Simulation summary

A H_O center (site 3 of 3) in MgSeO4 [Pnma, #62] (1 of 32 replaced) was studied in PBEsol, where its M_tot per cell equals 1 μB and its highest spin moment of any atom equals 0.295 μB.
the Cs2TcBr4I2 (1 0 0) surface [I4/mmm, #139] (7.8 Å thick) was studied in rev-vdW-DF2, where its work function equals 5.43 eV.
Within BEEF-vdW, a Cl_Se center in MoCu3Se4 [P-43m, #215] (1 of 16 replaced) (remark: doubtful: it includes the strain energy of another functional's geometry) is found to have an energy of substitution of 0.62 eV.
LuY2Fe9 [R-3m, #166] was studied in N12 (remark: doubtful: it includes the strain energy of another functional's geometry), where its formation energy per atom equals -0.02 eV atom⁻¹.
Within PBEsol, a W_Ta center in TaRhAl2 [P4/mmm, #123] (1 of 8 replaced) is found to have an electronic density of states near the Fermi level (within about 0.4 eV) of 0.361 states/eV per atom.
A Cu_Rh center in HfRhNi2 [P4/mmm, #123] (1 of 8 replaced) was studied in PBEsol (remark: doubtful: two programs disagree under PBEsol), where its M_tot per cell equals 0.000 μB.
A Cl_S center (site 4 of 7) in ordered InSe0.125S0.875 [Pm, #6] (1 of 14 replaced) was studied in LDA (remark: doubtful: it includes the strain energy of another functional's geometry), where its energy of substitution equals -0.03 eV.
Within PET-MAD-S 1.6 (machine-learned potential), Sr6LiMgPd6 [C2/m, #12] is found to have a compression modulus of 47 GPa.
The (010) surface of Ag2CdSiS3Se [Cm] (11.7 Å film) was studied in r2SCAN, where its valence band maximum below the vacuum level equals 6.12 eV.
A neutral V_Pd center in RuPdAs [F-43m, #216] (48-atom simulation cell, with respect to the elemental phases) was studied in PET-MAD-S 1.6 (machine-learned potential), where its formation energy equals 1.15 eV.
Within vdW-DF2, an In_Hg center (next to 1 Se and 3 Te) in CdHg3SeTe3 [Amm2, #38] (1 of 12 replaced) (remark: doubtful: it includes the strain energy of another functional's geometry) is found to have an energy of substitution of -0.52 eV.
Within GW (G0W0 from r2SCAN), ZrSn3SSe7 [P1] is found to have a calculated widest gap in the density of states around E_F of 0.477 eV and a calculated E_LUMO − E_HOMO of 0.477 eV.
Y3Sc3RhPbSi [P-6, #174] was studied in PBEsol (remark: doubtful: the average over energy may be far from the value at the Fermi level itself, and can even change the other way), where its electronic density of states near the Fermi level (within about 0.4 eV) equals 1.106 states/eV per atom.
Within HSEsol, an ultrathin sheet of InAlSe3 [R3m, #160] (1-layer) (remark: doubtful) is found to have a valence band maximum below the vacuum level of 6.81 eV.
MgCdSeTe [Cc, #9] was studied in PET-MAD-S 1.6 (machine-learned potential), where its lowest zone-center optical phonon frequency (negative if imaginary) equals 47.27 cm-1.
the CdZn2Se2Te (11-20) surface [P3m1, #156] (4.2 Å thick) was studied in PET-OMAD-S+D3(BJ) (machine-learned potential), where its E_surf equals 0.50 J/m².
Within optB88-vdW, the (100) surface of PdCu5 [Cmmm] (5.5 Å film) is found to have an electronic density of states near the Fermi level (within about 0.2 eV) of 0.313 states/eV per atom.
Within rVV10, an ultrathin sheet of ordered MoS1.2Se0.8 [Cm, #8] (2-layer slab) is found to have a valence band maximum below the vacuum level of 5.43 eV.
Within HSE06, Ta substituting for Pt in NbSnPtS6 [P3m1] (1 in 4) (remark: doubtful: it includes the strain energy of another functional's geometry) is found to have an energy of substitution of -1.03 eV.
Within r2SCAN, Ir substituting for Cu in Cu3N [Pm-3m] (1 in 24) is found to have an energy of substitution of 1.74 eV.
Within BEEF-vdW, the TaMoB (0 0 1) surface [Cmcm, #63] (4.7 Å thick) is found to have a work function of 4.28 eV.
Within r2SCAN, a P_C center (site 1 of 2) in Ti2CN [P-1, #2] (1 of 6 replaced) is found to have a lattice parameter a of 3.070 Å, a b-axis lattice constant of 5.318 Å, a unit-cell edge length c of 8.114 Å, a mean dopant–neighbour distance over the 6 closest atoms of 2.308 Å and a volume change per atom of 4.380 %.
Within HSE06, the RbAlPH (11-20) surface [P63mc, #186] (5.9 Å thick) is found to have an E_surf of 0.51 J/m².
Co2Pd2Ni [I4mm, #107] was studied in r2SCAN, where its atomic volume equals 12.5 Å³/atom.